DFT results

When triclinic C6H10INO2 in P-1, No. 2 (at p = 4 GPa) is calculated with DFT (LDA), the hole effective mass m_h* harmonically averaged over directions is 2.463 m0.

We ran DFT (LDA) on trigonal BaNbSbO6 in P312, No. 149 and found that its hole effective mass m_h* harmonically averaged over directions is 1.748 m0.

When tetragonal lithium tin sulfide (Li4SnS4) in I-42m, No. 121 is calculated with DFT-PBEsol (remark: doubtful), the hole effective mass m_h* harmonically averaged over directions is 0.750 m0.

When rhombohedral barium thallium vanadium oxide (Ba2TlVO6) in R-3, No. 148 is calculated with mTASK (remark: doubtful), the hole effective mass m_h* harmonically averaged over directions is 0.730 m0.